First-principles data

ωB97M-V//ωB97X-D3(BJ) predicts that the gas-phase ligand exchange WCl5 + SiH3N(CH3)2 → W(N(CH3)2)Cl4 + SiH3Cl (remark: not checked against measurements; strong spin-orbit coupling is left out) has a ΔH of reaction at 298 K of -70.9 kJ/mol, a Gibbs free energy change for the reaction at 100 °C and 1 bar of -69.0 kJ/mol, a Gibbs free energy change for the reaction at 200 °C and 1 bar of -67.9 kJ/mol, a Gibbs free energy change for the reaction at 300 °C and 1 bar of -66.8 kJ/mol and a Gibbs free energy change for the reaction at 400 °C and 1 bar of -65.6 kJ/mol.
ωB97M-V//PBE0-D3(BJ) predicts that the gas-phase reaction La(NHtBu)3 → La(NH2)(NHtBu)2 + Me2C=CH2 (remark: not checked against measurements) has an enthalpy change of the reaction at 298 K of 65.7 kJ/mol, a ΔG (298 K, 1 bar) of 5 kJ/mol, a ΔG (500 K, 1 bar) of -39 kJ/mol and a ΔG (700 K, 1 bar) of -84 kJ/mol.
CCSD(T)//PBE0-D3(BJ) predicts that the gas-phase reaction SiH3Cl → SiH3 + Cl (remark: not checked against measurements) has a molar reaction enthalpy at 298 K of 447.8 kJ/mol.
RPBE//PBE0-D3(BJ) gives the gas-phase reaction AlH(CH3)I → Al(CH3) + HI (remark: the same calculation in ωB97M-V missed its lab check) a molar reaction enthalpy at 298 K of 235.7 kJ/mol.
ωB97M-V//ωB97X-D3(BJ) gives the gas-phase ligand exchange Ta(CH3O)5 + BH3 → TaH(CH3O)4 + BH2OCH3 (remark: not checked against measurements) a ΔH of reaction at 298 K of -28.2 kJ/mol, a Gibbs free energy change for the reaction at 100 °C and 1 bar of -35.2 kJ/mol, a Gibbs free energy change for the reaction at 200 °C and 1 bar of -37.0 kJ/mol, a Gibbs free energy change for the reaction at 300 °C and 1 bar of -38.7 kJ/mol and a Gibbs free energy change for the reaction at 400 °C and 1 bar of -40.4 kJ/mol.
ωB97M-V//ωB97X-D3(BJ) predicts that the gas-phase reaction HCl + SiH(NH2)3 → H2 + SiCl(NH2)3 (second reactant: a molecular model of a hydride on nitride; surface modeled: silicon nitride) (remark: not checked against measurements) has a ΔH of reaction at 298 K of -105.3 kJ/mol, a Gibbs free energy change for the reaction at 100 °C and 1 bar of -96.0 kJ/mol, a Gibbs free energy change for the reaction at 200 °C and 1 bar of -93.9 kJ/mol, a Gibbs free energy change for the reaction at 300 °C and 1 bar of -92.0 kJ/mol and a Gibbs free energy change for the reaction at 400 °C and 1 bar of -90.3 kJ/mol.
PW6B95-D3(BJ)//ωB97X-D3(BJ) gives gas-phase HCl oxidative addition at the iridium center of [Ir(acac)(CO)2] affording [IrH(acac)Cl(CO)2] (acac: acetylacetonate) (remark: the same calculation in ωB97M-V missed its lab check on transition metals' reaction enthalpies) a ΔH of reaction at 298 K of -30.5 kJ/mol.
ωB97M(2)//PBE0-D3(BJ) gives the gas-phase reaction Bi(NEt2)3 + NH3 → Bi(NH2)(NEt2)2 + HNEt2 (remark: not checked against measurements) an enthalpy change of the reaction at 298 K of 6.7 kJ/mol.
ωB97M-V//ωB97X-D3(BJ) predicts that the gas-phase reaction C6H5NH2 + cyclo[OSiH2OSiH2] → C6H5NHSiH2OSiH2OH (second reactant: a molecular model of a siloxane ring of two Si; surface modeled: silica) (remark: not checked against measurements) has a ΔH of reaction at 298 K of -96.2 kJ/mol, a Gibbs free energy change for the reaction at 100 °C and 1 bar of -41.6 kJ/mol, a Gibbs free energy change for the reaction at 200 °C and 1 bar of -25.7 kJ/mol, a Gibbs free energy change for the reaction at 300 °C and 1 bar of -9.9 kJ/mol and a Gibbs free energy change for the reaction at 400 °C and 1 bar of 5.8 kJ/mol.
CCSD(T)//PBE0-D3(BJ) predicts that the gas-phase reaction Sn(OEt)4 + NH3 → Sn(NH2)(OEt)3 + EtOH (remark: not checked against measurements) has an enthalpy change of the reaction at 298 K of 23.7 kJ/mol.
r²SCAN+rVV10//PBE0-D3(BJ) gives the gas-phase reaction Rh(EtCp)(chd) → Rh(chd) + EtCp (chd: 1,3-cyclohexadiene) (remark: not checked against measurements; a structure keeps a stray imaginary mode) a molar reaction enthalpy at 298 K of 444.2 kJ/mol.
ωB97M(2)//PBE0-D3(BJ) predicts that the gas-phase reaction Al(CH3CH(CH2)CH3)2F → Al(CH3CH(CH2)CH3)2 + F (remark: not checked against measurements) has a molar reaction enthalpy at 298 K of 667.9 kJ/mol.
ωB97M(2)//PBE0-D3(BJ) gives the gas-phase reaction SiBrI3 → SiBrI + I2 (remark: not checked against measurements) a molar reaction enthalpy at 298 K of 280.0 kJ/mol.
ωB97M-V//PBE0-D3(BJ) predicts that the gas-phase reaction Mo(acac)3 → Mo(CH3C(O)CHC(CH2)O)(acac)2 + H (acac: acetylacetonate) (remark: not checked against measurements) has a molar reaction enthalpy at 298 K of 361.8 kJ/mol.
ωB97M-V//ωB97X-D3(BJ) gives the gas-phase ligand exchange AlF3 + Si2H6 → AlHF2 + SiH3SiH2F (remark: not checked against measurements) a ΔH of reaction at 298 K of 45.6 kJ/mol, a Gibbs free energy change for the reaction at 100 °C and 1 bar of 36.9 kJ/mol, a Gibbs free energy change for the reaction at 200 °C and 1 bar of 34.7 kJ/mol, a Gibbs free energy change for the reaction at 300 °C and 1 bar of 32.6 kJ/mol and a Gibbs free energy change for the reaction at 400 °C and 1 bar of 30.5 kJ/mol.
r²SCAN-D4//PBE0-D3(BJ) gives the gas-phase reaction cyclo[C(CH3)(SiI3)CHCHCHCH] → cyclo[C(CH3)(SiI2)CHCHCHCH] + I (remark: not checked against measurements) a molar reaction enthalpy at 298 K of 269.2 kJ/mol.
PBE0-D3(BJ) predicts that the gas-phase reaction GaMe2(NHEt) → GaHMe2 + HN=CHMe (remark: not checked against measurements) has an enthalpy change of the reaction at 298 K of 145.8 kJ/mol and a ΔS_rxn at 298 K and 1 bar of 160 J/(mol K).
ωB97M-V//PBE0-D3(BJ) predicts that the gas-phase reaction cyclo[C(CH2CH3)CH2CH2CHCHCH] → cyclo[C(CH2CH3)CH2CHCHCHCH] + H (remark: not checked against measurements) has a molar reaction enthalpy at 298 K of 312.9 kJ/mol.
r²SCAN-D4//ωB97X-D3(BJ) predicts that the gas-phase protolysis IrCp(CO)2 + CH3OH → Ir(CH3O)(CO)2 + CpH (remark: the same calculation in ωB97M-V missed its lab check on transition metals' reaction enthalpies) has a ΔH of reaction at 298 K of 134.2 kJ/mol.
CCSD(T)//PBE0-D3(BJ) predicts that the gas-phase reaction AlBr2I → AlBr2 + I (remark: not checked against measurements) has a molar reaction enthalpy at 298 K of 329.9 kJ/mol.
ωB97M-V//ωB97X-D3(BJ) predicts that the gas-phase abstraction Al(CH3CH(CH3)O)(CH3)2 + OH → Al(CH3CH(CH3)O)(CH2)(CH3) + H2O has a ΔH of reaction at 298 K of -75.2 kJ/mol, a Gibbs free energy change for the reaction at 100 °C and 1 bar of -76.2 kJ/mol, a Gibbs free energy change for the reaction at 200 °C and 1 bar of -76.9 kJ/mol, a Gibbs free energy change for the reaction at 300 °C and 1 bar of -77.7 kJ/mol and a Gibbs free energy change for the reaction at 400 °C and 1 bar of -78.5 kJ/mol.
ωB97M-V//ωB97X-D3(BJ) predicts that the gas-phase reaction MoF6 + cyclo[CH2SiH2CH2SiH2] → Mo(CH2SiH2CH2SiH2F)F5 (second reactant: a molecular model of a carbosilane ring of two Si; surface modeled: a low-k organosilicate) (remark: not checked against measurements) has a ΔH of reaction at 298 K of -112.0 kJ/mol, a Gibbs free energy change for the reaction at 100 °C and 1 bar of -58.9 kJ/mol, a Gibbs free energy change for the reaction at 200 °C and 1 bar of -43.4 kJ/mol, a Gibbs free energy change for the reaction at 300 °C and 1 bar of -27.8 kJ/mol and a Gibbs free energy change for the reaction at 400 °C and 1 bar of -12.2 kJ/mol.
r²SCAN-D4//ωB97X-D3(BJ) predicts that the gas-phase reaction MoH2Cp2 + Si(OH)(OSiH3)3 → MoHCp2(OH) + SiH(OSiH3)3 (second reactant: a molecular model of a lone silanol; surface modeled: silica) (remark: not checked against measurements) has a ΔH of reaction at 298 K of 139.8 kJ/mol.
PW6B95-D3(BJ)//ωB97X-D3(BJ) gives the gas-phase addition of BCl3 to MoO2F2 to form MoO(BCl2O)ClF2 (remark: not checked against measurements) a ΔH of reaction at 298 K of -79.1 kJ/mol.
r²SCAN-D4//PBE0-D3(BJ) gives the gas-phase reaction V(nPr)4 → VH(nPr)3 + propene (remark: not checked against measurements) an enthalpy change of the reaction at 298 K of 128.6 kJ/mol.
PBE0-D3(BJ) gives the gas-phase reaction PdCp(allyl) + HF → Pd(allyl)F + CpH (remark: not checked against measurements) an enthalpy change of the reaction at 298 K of 106.3 kJ/mol and a ΔS_rxn at 298 K and 1 bar of 42 J/(mol K).
PBE0-D3(BJ)//ωB97X-D3(BJ) gives the gas-phase abstraction Ru(chd)(CO)3 + NH2 → Ru(cyclo[CH2CHCHCHCHCH])(CO)3 + NH3 (chd: 1,3-cyclohexadiene) (remark: the same calculation in ωB97M-V missed its lab check on transition metals' reaction enthalpies) a ΔH of reaction at 298 K of -82.1 kJ/mol.
ωB97M(2)//PBE0-D3(BJ) predicts that the gas-phase reaction MoCp(allyl)(CO)2 + NH3 → MoCp(NH2)(CO)2 + propene (remark: not checked against measurements) has an enthalpy change of the reaction at 298 K of 75.7 kJ/mol.
r²SCAN-D4//ωB97X-D3(BJ) gives the gas-phase ligand exchange ZrF4 + SiH2Cl2 → ZrClF3 + SiH2ClF (remark: not checked against measurements) a ΔH of reaction at 298 K of -22.2 kJ/mol.
CCSD(T)//ωB97X-D3(BJ) predicts that the gas-phase abstraction IrCl3 + H → IrCl2 + HCl (remark: the same calculation in ωB97M-V missed its lab check on transition metals' reaction enthalpies; strong spin-orbit coupling is left out) has a ΔH of reaction at 298 K of -187.9 kJ/mol.
PBE0-D3(BJ) gives the gas-phase reaction SiH3Cl → SiH2Cl + H (remark: not checked against measurements) a molar reaction enthalpy at 298 K of 363.7 kJ/mol and a ΔS_rxn (298 K, 1 bar) of 126 J/(mol K).
PW6B95-D3(BJ)//ωB97X-D3(BJ) gives the reaction of Co(CH2CHCH2)(CO)3 with CH3OH to form Co(CH3O)(CO)3 and CH3CHCH2 in the gas phase (remark: the same calculation in ωB97M-V missed its lab check on transition metals' reaction enthalpies) a ΔH of reaction at 298 K of 25.8 kJ/mol.